formula & symmetry & system & functional & remark & result \\
\hline
PtPd2NiSi4 & Pm & - & DFT-LDA & doubtful: it includes the strain energy of another functional's geometry & formation energy per atom -0.61 eV/atom \\
monoclinic ordered ZnS$_{0.6}$Se$_{0.4}$ & Cm & uniaxially strained by +2% along [001] & r2SCAN meta-GGA & - & average volume per atom 21.0 Å^3/atom \\
rhombohedral Pb$_{4}$Sb$_{2}$S$_{5}$Te$_{2}$ & R$\bar{3}$m & uniaxially strained by -2.4% along [1$\bar{1}$00] & rev-vdW-DF2 & doubtful: the gap is so narrow that the bands may be inverted & hole effective mass m$_{h}$* harmonically averaged over directions 0.097 mₑ \\
CuAu-I ordered In$_{0.5}$Ga$_{0.5}$As & - & - & revPBE+D3(BJ) & - & wavenumber of the lowest-lying optical phonon at the Brillouin zone centre (negative if imaginary) 50.93 cm^-1 \\
hexagonal carborundum & P$\bar{6}$m2 & +3.6% isotropic strain within the (0001) plane & DFT-LDA & - & strain energy 70.71 meV atom⁻¹; mean in-plane stress σ$_{∥}$ (positive = tensile) 22.91 GPa \\
rhombohedral AsMn$_{2}$SbO$_{6}$ & R3m & - & DFT (PBE) & - & average volume per atom 13.2 Å^3/atom \\
orthorhombic YAgSTe & Pmm2 & +2% isotropic strain within the (001) plane & GLLB-SC & - & hole effective mass m$_{h}$* harmonically averaged over directions 0.643 mₑ \\
trigonal ordered HfS$_{1.5}$Se$_{0.5}$ & P3m1 & - & r2SCAN+rVV10 & - & formation energy per atom -1.80 eV/atom \\
orthorhombic Sn$_{4}$C$_{3}$Ge & Amm2 & - & SCAN & - & formation energy per atom 0.84 eV/atom \\
orthorhombic LaRe$_{2}$SiC & Cmcm & - & rSCAN & - & density of states within about 0.2 eV of the Fermi energy 0.464 states/eV per atom \\
NaYZr2O6 & Pmm2 & - & SevenNet-l3i5 (machine-learned potential) & - & bulk modulus B 84 GPa \\
trigonal ordered Ge$_{0.5}$Si$_{0.5}$O$_{2}$ & P321 & +1% isotropic strain within the (0001) plane & r2SCAN meta-GGA & - & average volume per atom 17.0 Å^3/atom \\
monoclinic ordered InP$_{0.5}$As$_{0.5}$ & Pm & - & PBE+D3(BJ) & doubtful: it includes the strain energy of another functional's geometry & energy relative to the Pm ordering with 44% unlike pairs -0.357 meV atom⁻¹ \\
CuAu-ordered GaAlAs2 & P-4m2 & - & DFT (PBE) & doubtful & mean high-frequency relative permittivity 12.10 \\
trigonal ordered W$_{0.5}$Mo$_{0.5}$Te$_{2}$ & P$\bar{3}$m1 & - & HSE06@PBE & - & calculated lowest direct bandgap 1.451 eV \\
Ti7NiSi8 & Cm & -4.5% biaxial strain in the (001) plane & DFT (PBE) & - & strain energy 44.70 meV atom⁻¹; mean in-plane stress σ$_{∥}$ (positive = tensile) -10.95 GPa \\